Compound & Case & Method & Remark & Clamped-ion piezoelectric constant e33 [C/m²] & Internal-strain part of the piezoelectric stress constant e33 [C/m²] & Clamped-ion elastic stiffness constant c33 [GPa] \\
\hline
polar orthorhombic (Pca21) HfO2 with Si on 3.12% of the cation sites and Sn on 3.12% of the cation sites & stress-free, one quasi-random Hf30SiSnO64 cell, single domain, axis 1 the long one and 3 along the polarization as counted from fluorite & r²SCAN+rVV10 & - & 0.57 & -2.31 & 460 \\
La-doped wurtzite AlN with La on 25% of cation sites, confined to alternate (0001) planes & Al$_{36}$La$_{12}$N$_{48}$ periodic cell, no epitaxial constraint, relaxed lattice, free of domain walls & r²SCAN+rVV10 & - & -0.69 & 1.37 & 376 \\
yttrium-doped wurtzite AlN, 25% of cation sites, column-ordered along the c direction & Al$_{36}$Y$_{12}$N$_{48}$ periodic cell, no epitaxial constraint, relaxed lattice, free of domain walls & r²SCAN+rVV10 & - & -0.48 & 2.29 & 395 \\
ZrO$_2$ (polar orthorhombic Pca2₁) doped with Zn on 3.12% of the cation sublattice and charge-balanced by vacancies on 1.56% of O sites & biaxially strained (-2%) (111) film, one Zr$_{31}$ZnO$_{63}$ special quasi-random supercell, monodomain state, direction 1 the long axis and direction 3 the polar axis, with P measured from fluorite & r²SCAN+rVV10 & - & 0.62 & -2.82 & 433 \\
O-deficient orthorhombic Pca2_1 Hf$_{0.5}$Zr$_{0.5}$O$_2$ with uncompensated vacancies on 3.12% of the O sites & zero stress, single Hf$_{16}$Zr$_{16}$O$_{62}$ SQS, single domain, axis 1 ∥ long axis, axis 3 ∥ P (fluorite reference) & r²SCAN+rVV10 & - & 0.65 & -2.49 & 420 \\
Hf$_{0.5}$Zr$_{0.5}$O$_2$ (polar orthorhombic Pca2₁) doped with Y on 6.25% of the cation sublattice and charge-balanced by vacancies on 1.56% of O sites & biaxially strained (-2%) (001) film, one Hf$_{15}$Zr$_{15}$Y$_2$O$_{63}$ special quasi-random supercell, monodomain state, direction 1 the long axis and direction 3 the polar axis, with P measured from fluorite & r²SCAN+rVV10 & - & 0.64 & -1.55 & 449 \\
polar orthorhombic (Pca21) Hf0.5Zr0.5O2 with Ba on 3.12% of the cation sites and compensating vacancies on 1.56% of the O sites & (001) film at 0% biaxial strain, one quasi-random Zr16Hf15BaO63 cell, single domain, axis 1 the long one and 3 along the polarization as counted from fluorite & r²SCAN+rVV10 & - & 0.60 & -2.11 & 422 \\
wurtzite Al$_{0.75}$Sc$_{0.25}$N co-doped with Zn (2.08% of cation sites) and Zr (2.08% of cation sites) & fully relaxed, single Al$_{34}$Sc$_{12}$ZrZnN$_{48}$ SQS, single domain & r²SCAN+rVV10 & - & -0.53 & 2.75 & 384 \\
Hf$_{0.5}$Zr$_{0.5}$O$_2$ (polar orthorhombic Pca2₁) doped with Mg on 9.38% of the cation sublattice and charge-balanced by vacancies on 4.69% of O sites & zero stress, single Zr$_{15}$Hf$_{14}$Mg$_3$O$_{61}$ SQS, single domain, axis 1 ∥ long axis, axis 3 ∥ P (fluorite reference) & r²SCAN+rVV10 & - & 0.50 & -1.36 & 431 \\
wurtzite GaN co-doped with Zn (16.7% of cation sites) and Ta (8.33% of cation sites) & fully relaxed, single Ga$_{36}$Zn$_8$Ta$_4$N$_{48}$ SQS, single domain & r²SCAN+rVV10 & - & -0.93 & 1.84 & 440 \\
HfO$_2$ (polar orthorhombic Pca2₁) doped with Ca on 3.12% of the cation sublattice and charge-balanced by vacancies on 1.56% of O sites & biaxially strained (+3%) (001) film, one Hf$_{31}$CaO$_{63}$ special quasi-random supercell, monodomain state, direction 1 the long axis and direction 3 the polar axis, with P measured from fluorite & r²SCAN+rVV10 & - & 0.50 & -3.04 & 414 \\
wurtzite GaN with Gd on 8.33% of the cation sites & (0001) film at 0% biaxial strain, one quasi-random Ga44Gd4N48 cell, single domain & r²SCAN+rVV10 & - & -0.88 & 1.93 & 423 \\
polar orthorhombic ZrO$_2$ (space group Pca2_1) with 3.12% of the cations replaced by Ta and 1.56% of the anions replaced by N & zero stress, single Zr$_{31}$TaO$_{63}$N SQS, single domain, axis 1 ∥ long axis, axis 3 ∥ P (fluorite reference) & r²SCAN+rVV10 & - & 0.66 & -2.28 & 427 \\
polar orthorhombic (Pca21) HfO2 & (111) film at -1% biaxial strain, single domain, axis 1 the long one and 3 along the polarization as counted from fluorite & r²SCAN+rVV10 & - & 0.63 & -2.16 & 466 \\
BeO (wurtzite), Zn content 33.3% of cation sites & fully relaxed, single Be$_{32}$Zn$_{16}$O$_{48}$ SQS, single domain & r²SCAN+rVV10 & - & -0.60 & 1.28 & 439 \\
polar orthorhombic (Pca21) HfO2 with La on 6.25% of the cation sites and compensating vacancies on 1.56% of the O sites & (001) film at -1% biaxial strain, one quasi-random Hf30La2O63 cell, single domain, axis 1 the long one and 3 along the polarization as counted from fluorite & r²SCAN+rVV10 & - & 0.60 & -1.78 & 445 \\
wurtzite GaN with Lu on 8.33% of the cation sites & (0001) film at +2% biaxial strain, one quasi-random Ga44Lu4N48 cell, single domain & r²SCAN+rVV10 & - & -0.77 & 2.16 & 404 \\
AlN (wurtzite), Y content 33.3% of cation sites & (0001) layer biaxially strained by +3%, one quasi-random Al$_{32}$Y$_{16}$N$_{48}$ structure, one polar domain & r²SCAN+rVV10 & - & -0.34 & 2.85 & 331 \\
ZrO$_2$:(Al,Ta) in the polar Pca2₁ phase, on 6.25% and 6.25% of cation sites respectively & biaxially strained (0%) (001) film, one Zr$_{28}$Al$_2$Ta$_2$O$_{64}$ special quasi-random supercell, monodomain state, direction 1 the long axis and direction 3 the polar axis, with P measured from fluorite & r²SCAN+rVV10 & - & 0.61 & -2.40 & 438 \\
polar orthorhombic (Pca21) Hf0.5Zr0.5O2 with La on 12.5% of the cation sites and Nb on 12.5% of the cation sites & stress-free, one quasi-random Hf12Zr12La4Nb4O64 cell, single domain, axis 1 the long one and 3 along the polarization as counted from fluorite & r²SCAN+rVV10 & linear only in small strains & 0.63 & -4.41 & 415 \\
polar orthorhombic (Pca21) HfO2 with Sm on 12.5% of the cation sites and compensating vacancies on 3.12% of the O sites & stress-free, one quasi-random Hf28Sm4O62 cell, single domain, axis 1 the long one and 3 along the polarization as counted from fluorite & r²SCAN+rVV10 & - & 0.50 & -1.41 & 427 \\
polar orthorhombic (Pca21) Hf0.5Zr0.5O2 with Sc on 6.25% of the cation sites and W on 3.12% of the cation sites & stress-free, one quasi-random Zr15Hf14Sc2WO64 cell, single domain, axis 1 the long one and 3 along the polarization as counted from fluorite & r²SCAN+rVV10 & - & 0.64 & -2.22 & 438 \\
GaN (wurtzite), Y content 8.33% of cation sites & (0001) layer biaxially strained by -1%, one quasi-random Ga$_{44}$Y$_4$N$_{48}$ structure, one polar domain & r²SCAN+rVV10 & - & -0.91 & 1.87 & 438 \\
AlN (wurtzite), Sc content 25% of cation sites & (0001) layer biaxially strained by 0%, one quasi-random Al$_{36}$Sc$_{12}$N$_{48}$ structure, one polar domain & r²SCAN+rVV10 & - & -0.50 & 2.75 & 389 \\
wurtzite AlN co-doped with Mg (12.5% of cation sites) and Hf (12.5% of cation sites) & fully relaxed, single Al$_{36}$Mg$_6$Hf$_6$N$_{48}$ SQS, single domain & r²SCAN+rVV10 & - & -0.42 & 2.85 & 410 \\
polar orthorhombic (Pca21) HfO2 with Be on 3.12% of the cation sites and compensating vacancies on 1.56% of the O sites & (001) film at -2% biaxial strain, one quasi-random Hf31BeO63 cell, single domain, axis 1 the long one and 3 along the polarization as counted from fluorite & r²SCAN+rVV10 & - & 0.64 & -1.72 & 471 \\
polar orthorhombic (Pca21) HfO2 with Ce on 12.5% of the cation sites, with the dopants clustered on neighbouring sites & stress-free, Hf28Ce4O64 cell, single domain, axis 1 the long one and 3 along the polarization as counted from fluorite & r²SCAN+rVV10 & - & 0.62 & -2.19 & 438 \\
wurtzite AlN co-doped with Ca (16.7% of cation sites) and Hf (16.7% of cation sites) & fully relaxed, single Al$_{32}$Ca$_8$Hf$_8$N$_{48}$ SQS, single domain & r²SCAN+rVV10 & - & -0.50 & 2.24 & 373 \\